Computed values

r2SCAN predicts that a Co2PtNiAl2(1 1 0) slab [P4mm, No. 99] (5.9 Å thick) has a net magnetic moment of 0.48 μB per atom.
HSE06 predicts that a Fe6Co(0001) slab [R-3m, No. 166] (11.3 Å thick) has a net magnetic moment of 2.70 μB per atom.
HISS gives a CaMnSb2(1 0 0) slab [P4/nmm, No. 129] (8.6 Å thick) (remark: not the ground state) a net magnetic moment of 1.07 μB per atom.
LDA predicts that K2MnI6 [Fm-3m, No. 225] has a net magnetic moment of 0.35 μB per atom.
PBEsol gives a FeTeO3F(0 0 1) slab [P2_1/c, No. 14] (12.3 Å thick) (remark: not the ground state) a net magnetic moment of 0.79 μB per atom.
r2SCAN+rVV10 gives the (001) surface of Pt8Ni [I4/mmm] (7.7 Å film) a net magnetic moment of 0.28 μB per atom.
HSE06 gives ordered Hf0.75Zr0.25CoNiIn [P-43m, No. 215] a net magnetic moment of 0.50 μB per atom.
r2SCAN predicts that TiAg2Ga [P4/mmm, No. 123] has a net magnetic moment of 0.30 μB per atom.